DFT results

SiO2(101) (α-cristobalite, 4.9 NH2/nm²), band of the antisymmetric deformation of CH3 bonded to Si (6 modes per cell) at the reacting site after the step N-H* + SiMe3(NMe2) → N-SiMe3* + HNMe2, 1.6 nm² cell by GGA-PBEsol (remark: not checked against measurements; one of several forms of this termination; the product may have lower forms) => infrared intensity (per cell, field normal to the surface) 4.6 km/mol
In-Ga-Zn oxide (amorphous, 1:2:1 metal atomic ratio), Zn atom (bonded to 4 O at 1.87 to 2.15 Å), defect-free, quenched sample 4 by HSE06 on r2SCAN geometries (remark: such values missed their lab check; a learned potential made the glass) => quadrupole coupling C_Q of ⁶⁷Zn -39.5 MHz